First-principles data

NiMn₂(BO₃)₂ (P2₁2₁2) by r2SCAN meta-GGA => max. atomic moment 4.18 μB, saturation magnetic polarisation Js 0.00 T, lowest energy among non-FM spin configurations, referenced to FM -23 meV per magnetic atom